DFT results

the bond scission of adsorbed MoHO2I that gives MoO2I* and H* on molybdenum (110) was studied in harmonic transition-state theory on RPBE//rev-vdW-DF2, where its log10 of the forward rate constant in s⁻¹ (200 °C) equals 9.6, its log10 of the forward rate constant in s⁻¹ (300 °C) equals 10.2 and its log10 of the forward rate constant in s⁻¹ (400 °C) equals 10.7.
Within r2SCAN-D4//ωB97M-V, the gas-phase reaction Sc(iPr-amd)3 + H2O → Sc(OH)(iPr-amd)2 + HiPr-amd (iPr-amd: N,N'-diisopropylacetamidinato) (remark: not checked against measurements; the saddle lies below the separated products; the reactants first form a complex; the barrier from the reactants' complex may be much higher) is found to have an activation enthalpy at 298 K (one step, from separated reactants) of -27.1 kJ/mol.
Within r2SCAN with HSE06 band edges, iron at a substitutional site (FeGe) in germanium (remark: an unsure finite-size correction; spin-orbit coupling matters here, and is left out; less sure for a partly filled d or f shell; this method missed its lab check) is found to have a transition level above valence band (0/-1) of 0.22 eV and a transition level below conduction band (0/-1) of 0.54 eV. As measured, Ge (Fd-3m) has a defect level above the valence band of 0.45 eV (for Fe, acceptor) and a defect level below the conduction band of 0.27 eV (for Fe, acceptor).
Within r2SCAN+rVV10, the reaction Hf-N + H2O → Hf-OH + H-N of one molecule with one Hf-N bond in Hf2Si2O5N2 in the amorphous state (at one 2.12 Å bond picked as typical, with the attacked Hf bonded to 3 O and 2 N, and the leaving N to 1 Si and 2 Hf at angles of 99° and 135° to the bond, in the product) (remark: a learned potential made the glass; other bonds change too; the attacked bond doesn't fully break) is found to have a Bader charge of the attacked Hf of 2.58 e, a Bader charge of the leaving N of -1.75 e, a Bader charge of the molecule's O of -1.31 e and a Bader charge of the transferred H of 0.39 e.
Within ωB97M-V//ωB97X-D3(BJ), the gas-phase dissociation Rh(NMe2)2 → Rh(NMe2) + NMe2 (remark: not checked against measurements) is found to have a bond dissociation energy at 0 K of 2.50 eV.
the gas-phase dissociation AuCl(PMe3) → Au(PMe3) + Cl was studied in PBE0-D3(BJ)//ωB97X-D3(BJ) (remark: not checked against measurements), where its bond dissociation energy at 0 K equals 4.64 eV.
Within transition-state theory on HSE06-D3(BJ)//r2SCAN+rVV10, aniline adsorbed on α-cristobalite SiO2(101) with 4.9 Si-H per nm² (1.63 nm² cell) (remark: not checked against measurements) is found to have a log10 of the rate constant of molecular desorption in s⁻¹ (150 °C) of 11.3, a log10 of the rate constant of molecular desorption in s⁻¹ (250 °C) of 12.3 and a log10 of the rate constant of molecular desorption in s⁻¹ (350 °C) of 13.0.
Within rev-vdW-DF2, Al(C2H5)Br adsorbed on Al-terminated Al3Ta(110) is found to have a shortest bond from adsorbate Al to surface Ta of 2.69 Å, a shortest bond from adsorbate Al to surface Al of 2.93 Å, a shortest bond from adsorbate Br to surface Al of 2.58 Å, a Al-Br bond length within the adsorbate of 2.53 Å, a Al-C bond length within the adsorbate of 1.99 Å and a longest C-H bond length within the adsorbate of 1.11 Å.
An aluminum interstitial (Al_i) in Cu2Al3 (P-3m1, no. 164) was studied in DFT-PBEsol (remark: not checked against measurements), where its effective formation energy (stoichiometric crystal at 300 °C) equals 1.34 eV.
Se on C's site in 4H-SiC (P63mc) (4H polytype, hexagonal (h) C site, charge +2, no free-carrier scattering, 1e20 defects/cm³) was studied in PBEsol (partly with r2SCAN force constants) + T-matrix and Boltzmann transport (remark: the same calculation in r2SCAN missed its lab check on dopants that give free carriers; the defect's scattering is probably a little low), where its mean phonon-defect scattering rate (2 THz) equals 0.71 ns⁻¹, its mean phonon-defect scattering rate (3 THz) equals 5.9 ns⁻¹, its mean phonon-defect scattering rate (4 THz) equals 56 ns⁻¹, its mean phonon-defect scattering rate (6 THz) equals 160 ns⁻¹, its mean phonon-defect scattering rate (8 THz) equals 98 ns⁻¹ and its mean phonon-defect scattering rate (12 THz) equals 110 ns⁻¹.
Within DFT-r2SCAN, an O atom (bonded to 1 Ga and 3 Zn; 3.05 Å from the defect) at an O vacancy holding one H (charge -1; as H on metal; the missing O was bonded to 2 In and 2 Zn; nearest metals Zn at 1.9 Å, In at 2.0 Å, In at 2.5 Å, Zn at 2.8 Å and In at 3.5 Å) in amorphous InGaZnO4 (cooled at 270 K/ps) (remark: not checked against measurements; a learned potential made the glass; metals trap two of the electrons, and in HSE06 such forms are almost never as stable as charge +1; includes a lasting rearrangement of the glass; without the cell's charged background, about 0.2 eV higher per unit of positive charge; with the core hole its sign may differ) is found to have an initial-state O 1s binding-energy shift (relative to its element's mean in the defect-free film) of 0.14 eV and an initial-state O 1s binding-energy shift (relative to the same atom without the defect) of -0.10 eV.
Within r2SCAN+rVV10, AlMe2Cl adsorbed on fluorinated bixbyite Y2O3(111), with 9.3 F per nm² (intact molecule, surface coverage 0.52 nm^-2) (remark: one of several forms of this termination) is found to have a shortest bond from adsorbate Cl to surface Y of 2.80 Å, a shortest bond from adsorbate Al to surface O of 1.80 Å, a largest change in Al-Cl bond length on adsorption of 0.150 Å and a largest change in Al-C bond length on adsorption of 0.030 Å.
The reaction SiMe3(NMe2) → SiMe3* + NMe2* (SiMe3(NMe2) = (dimethylamino)trimethylsilane) on bare WC(0001), ending in W (simulation cell cross-section 0.88 nm²) was studied in RPBE//r2SCAN+rVV10 (remark: r2SCAN+rVV10 missed its lab check on barriers; a higher saddle may lie on the way; a lower, reacted state exists; an unconfirmed saddle), where its activation barrier (from the adsorbed state) equals 0.94 eV.
Within transition-state theory on rev-vdW-DF2//r2SCAN+rVV10, the reaction O-H* + MoCl5 → O-MoCl4* + HCl at a full inhibitor layer of bis(dimethylamino)dimethylsilane (bound by SiMe2(NMe2)2 + H* → SiC4H12N* + C2H7N; 1.4 per nm²), less one molecule per cell, on Cu2O(100) with 5.6×10¹⁴ cm⁻² bridging OH (copper native oxide model) (10 Pa gas pressure, 1.43 nm² cell) (remark: not checked against measurements; with estimated vibrations) is found to have a log10 of the net rate per site in s⁻¹, ignoring competing reactions (250 °C) of 4.1, a log10 of the net rate per site in s⁻¹, ignoring competing reactions (400 °C) of 4.1 and a log10 of the net rate per site in s⁻¹, ignoring competing reactions (550 °C) of 4.0.
Within harmonic transition-state theory on optB88-vdW//rev-vdW-DF2, the fragmentation C2H5(a) → CH3(a) + CH2(a) on (10-11)-oriented ε-TaN with nitrogen termination (remark: the same calculation in rev-vdW-DF2 missed its lab check on barriers) is found to have a log10 of the forward rate constant in s⁻¹ (200 °C) of 1.6, a log10 of the forward rate constant in s⁻¹ (300 °C) of 3.7, a log10 of the forward rate constant in s⁻¹ (400 °C) of 5.3 and a log10 of the backward rate constant in s⁻¹ (300 °C, per site at unit coverages) of -2.7.
Within RPBE + harmonic transition-state theory on rescaled r2SCAN geometries and vibrations, oxygen diffusing interstitially in vanadium metal (Im-3m, no. 229) (p(O2) = 1 bar, dilute-solution approximation, compound formation neglected) (remark: the same calculation in r2SCAN missed its lab check on diffusivities; run without spin, though r2SCAN would give the crystal moments; beyond the dilute limit, so only a formal value) is found to have a log10 of the permeability in atoms/(m s) (100 °C) of 54.2, a log10 of the permeability in atoms/(m s) (400 °C) of 37.9 and a log10 of the permeability in atoms/(m s) (800 °C) of 30.5.
Within ωB97X-D3(BJ), gaseous Ga(NMe2)3 (name: tris(dimethylamido)gallium) is found to have a Ga-N distance (center to ligand) of 1.824 Å and a N-Ga-N angle of 120 degrees.
A surface N atom (bonded to 2 Al, and to S of the adsorbate; 0.4 Å above the adsorbate-free surface's top heavy atom) beside reacted SF6 (split into F3S (on N) and 3 × F (on Al)) on AlN(10-10) (clean surface) (at a coverage of 1.08/nm²) was studied in PBEsol ΔSCF on r2SCAN+rVV10 geometries (remark: its lab check passed, but had no case like this; other products may be lower; less sure, as electrons probably drifted into a level that the hole pulls down), where its core-level N 1s binding energy (from the vacuum level of the adsorbate-free surface, calibrated to one measured line) equals 405.21 eV and its core-level N 1s binding-energy shift (relative to the substrate's own line) equals 3.85 eV.
Within HSE06 on r2SCAN+rVV10 geometries, B1-phase AlN with Dy occupying 4.17% of cation sites (relaxed lattice parameters and positions (zero stress), one Al46Dy2N48 SQS, no configurational averaging) (remark: this method missed its lab check; 4f levels left out) is found to have a calculated band gap (counting any defect levels) of 5.20 eV.
Within rev-vdW-DF2, I_Al in Al3Ti(110) (Al termination, depth 1.1 Å) (I moves off-site on relaxation) (remark: this method missed its lab check on pure metals) is found to have a substitution energy (I taken from gaseous HI minus ½ H2, Al returned to solid Al) of 0.32 eV and a segregation energy (from the like site 4.0 Å deep, negative if this site is favored) of -1.73 eV.
Within harmonic transition-state theory on RPBE//rev-vdW-DF2, SiI2OC(CH3)(CHC(CH3)(O))_ad → acac_ad + SiI2_ad on NiSi2(111) (Si termination) (acac: acetylacetonate) (remark: a reactant or product has no intact minimum; further bonds break past the saddle) is found to have a log10 of the forward rate constant in s⁻¹ (200 °C) of 1.1, a log10 of the forward rate constant in s⁻¹ (300 °C) of 3.4 and a log10 of the forward rate constant in s⁻¹ (400 °C) of 5.1.
the gas-phase ion-pair formation e⁻ + PCl2(NEt2) → PCl(NEt2)⁺ + Cl⁻ + e⁻ was studied in r2SCAN-D4//ωB97X-D3(BJ) (remark: not checked against measurements), where its thermochemical threshold energy at 0 K equals 6.35 eV.
Within DFT-r2SCAN, the tetragonal (P42/nmc) phase of HfO2 doped with Ca on 3.12% of cation sites, with 1.56% of the O sites vacant for charge compensation (film constrained in plane to the (111) net of the polar phase, biaxially strained by -3%, own lowest-energy orientation, alloy modeled by one Hf31CaO63 SQS) (remark: not checked against measurements; the tetragonal cell is distorted, and is tetragonal only on average) is found to have a mean optical permittivity of 4.53.
A nickel atom occupying a silicon lattice site (NiSi) in sinoite (disilicon dinitride oxide) was studied in DFT-r2SCAN, where its distance from the Ni atom to its nearest neighbour, O (charge -1) equals 1.79 Å, its displacement of the Ni atom from the lattice site (charge -1) equals 0.09 Å, its distance from the Ni atom to its nearest neighbour, O (charge -2) equals 1.87 Å, its displacement of the Ni atom from the lattice site (charge -2) equals 0.21 Å, its distance from the Ni atom to its nearest neighbour, O (charge -3) equals 1.87 Å and its displacement of the Ni atom from the lattice site (charge -3) equals 0.54 Å.
the wet-etch step in which aqueous HF2⁻ cleaves SiF3-H at the Si-H bond (3 added explicit waters, c(etchant) = 1 mol/L, along the associative path) was studied in ωB97M-V/SMD//B3LYP-D4 (remark: this method missed its lab check; rough, as its top isn't a saddle), where its gas-phase electronic part of the Gibbs energy barrier at 25 °C equals -22.8 kJ/mol, its continuum solvation part of the Gibbs energy barrier at 25 °C equals 5.9 kJ/mol, its zero-point part of the Gibbs energy barrier at 25 °C equals 2.8 kJ/mol, its thermal enthalpy part of the Gibbs energy barrier at 25 °C equals 5.2 kJ/mol and its entropic (-TΔS) part of the Gibbs energy barrier at 25 °C equals 38.5 kJ/mol.
the reactant complex of the gas-phase ligand exchange MoO2F2 + Al(C2H5)3 → MoO2(C2H5)F + Al(C2H5)2F (singlet) was studied in PBE0-D3(BJ)//ωB97X-D3(BJ) (remark: not checked against measurements), where its enthalpy at 298 K relative to the separated reactants equals -57.9 kJ/mol.
an adlayer of C2H5 on Al-terminated RuAl(100) (1.07 nm² cell) was studied in r2SCAN+rVV10//rev-vdW-DF2 (remark: not checked against measurements; a forced packing, past saturation), where its mean formation energy per adsorbate (10.2 per nm², against CH4(g) and H2(g)) equals 2.07 eV and its mean formation energy per adsorbate (11.2 per nm², against CH4(g) and H2(g)) equals 2.44 eV.
vacancy-compensated Mn-doped ZrO2 (monoclinic, P21/c) with 3.12% Mn on cation sites and 1.56% vacancies on O sites (relaxed lattice parameters and positions (zero stress), one Zr31MnO63 SQS, no configurational averaging) was studied in HSE06 on r2SCAN+rVV10 geometries (remark: not checked against measurements), where its calculated band gap (counting any defect levels) equals 3.32 eV.
an O vacancy with added 2 H near the interface of amorphous HfO2 on amorphous InGaZn4O7 (0.6 Å into the amorphous InGaZn4O7 from interface 1) was studied in HISS (remark: one site in one model; a nearby site is lower; a lower state of another sort isn't counted; includes a wider rearrangement of the stack; a lower structure may be missing; the passivant doesn't stay bonded at the defect; not checked against measurements), where its passivation reaction energy (negative if exothermic) exchanging atoms with H2 molecules (Fermi level at mid-gap of amorphous InGaZn4O7) equals -2.74 eV.
Within optB88-vdW//rev-vdW-DF2, *ScBr3 + *AlI2 → *AlBrI2 + *ScBr2 on the mixed Al/Sc-terminated Al3Sc(111) surface (remark: the same calculation in rev-vdW-DF2 missed its lab check; the barrier may be too low, as DFT didn't follow the whole path; the top lies below the separated reactants or products) is found to have an activation barrier from the separately adsorbed reactants of 0.52 eV.
Within r2SCAN+rVV10//rev-vdW-DF2, adsorbed BF + adsorbed H → adsorbed HF + adsorbed B over Ru(0001) (remark: not checked against measurements) is found to have a reaction energy (each species adsorbed separately) of 2.14 eV.
the rupture of the Si–N linkage of SiH(OH)2–NHSiH3 (a molecular model of silicon nitride) by HF and H3O⁺ acting together in water (microsolvated by 3 additional H2O, c(preassociated etchant) = 1 mol/L, associative path) was studied in r2SCAN-D4/SMD//B3LYP-D4 (remark: this method missed its lab check; the change with temperature is unreliable; ωB97M-V's Si-N barriers are far below those from measured etch rates), where its log10 of the Eyring rate per bond in s⁻¹ (80 °C, 1 mol/L of preassociated etchant) equals 7.3.